r²SCAN+rVV10 predicts that WMoSe₄ [No. 164] has a DOS effective mass md* of the conduction band of 2.2 mₑ, a CB effective density of states at 300 K of 8.4e+19 cm^-3, an energy separation between the two lowest conduction bands of 0.15 eV, a hole effective mass of 1.2 mₑ, a mdh* of 1.0 mₑ and a 300 K effective density of valence-band states NV of 2.5e+19 cm^-3.
r²SCAN+rVV10 gives La₂ZnSe [No. 63] a N(EF) of 0.57 per eV per atom.
r²SCAN+U shifted to the HSE06 gap predicts that Mg₂Cr₂O₇ [No. 12] has a refractive index at 589 nm in a direction 19° from the a axis of 0.00, a refractive index (589 nm, 30° from c) of 2.24 and a refractive index along the b axis at 589 nm of 2.31.
r²SCAN predicts that monoclinic V₆C₅ [No. 12] has a N(EF) of 0.56 per eV per atom.
r²SCAN predicts that CaZn₁₁ [No. 141] has an ε2^inter(3 eV) of 15 and an ε2^inter(5 eV) of 3.5.
r²SCAN predicts that NbMoRhPt [No. 47] has an average Bader charge of Nb of 1.27 e, an average Bader charge of Mo of 0.57 e, an average Bader charge of Rh of -0.65 e and an average Bader charge of Pt of -1.19 e.
r²SCAN gives BaPt₂Al [No. 59] an average Bader charge of Ba of 1.31 e, an average Bader charge of Pt of -1.62 e and an average Bader charge of Al of 1.92 e.
r²SCAN predicts that TaRhPd2 [P4/mmm] has a Ta 5d contribution to N(EF) in states per eV per Ta atom of 0.31, a Rh 4d contribution to N(EF) in states per eV per Rh atom of 0.075 and a Pd 4d contribution to N(EF) in states per eV per Pd atom of 0.049.
r²SCAN predicts that Pd2Ag4Au5 [C2/m] has a worst-axis ρ0λ of 18.3 ×10⁻¹⁶ Ω m².
HSE predicts that TlPb2YCl8 [P2/m] has a computed electronic band gap of 4.02 eV.
r²SCAN gives rhombohedral neodymium oxyfluoride a mn* parallel to the (001) plane of 0.82 mₑ.
r²SCAN gives CsAcGeS₄ [No. 11] a bandgap (r2SCAN, SOC not included) of 2.92 eV.
r²SCAN+rVV10 predicts that C₁₀H₂₄Cl₃CuN [No. 2] has a nitrogen 2p occupation number per atom of 3.3, a barycentre of the filled part of the N 2p band referenced to the valence band edge Ev of -7.14 eV, a hydrogen 1s occupation number per atom of 0.7, a barycentre of the filled part of the H 1s band referenced to the valence band edge Ev of -4.75 eV, a copper 3d occupation number per atom of 9.4 and a barycentre of the filled part of the Cu 3d band referenced to the valence band edge Ev of -2.24 eV.
r²SCAN+rVV10 shifted to the HSE06 gap gives Rb₂Y₂Se₃S [No. 156] a n(0) of 2.22, a high-frequency dielectric constant of 4.93, a n(589 nm) of 2.34, a zero-frequency electronic birefringence Δn(0) of 0.085, a birefringence at a wavelength of 589 nm of 0.115 and an Abbe coefficient of 13.
r²SCAN gives Na₃BiPu₂S₆ [No. 12] a bismuth 6s occupation number per atom of 2.0, a barycentre of the filled part of the Bi 6s band referenced to the valence band edge Ev of -10.40 eV, a bismuth 6p occupation number per atom of 2.1, a plutonium 6d occupation number per atom of 2.0, a plutonium 5f occupation number per atom of 5.3 and a barycentre of the filled part of the Pu 5f band referenced to the valence band edge Ev of -0.59 eV.
r²SCAN+rVV10 gives TlCuMnTe₂Se [No. 11] an average Bader charge of Tl of 0.51 e, an average Bader charge of Cu of 0.19 e, an average Bader charge of Mn of 1.04 e, an average Bader charge of Te of -0.48 e and an average Bader charge of Se of -0.79 e.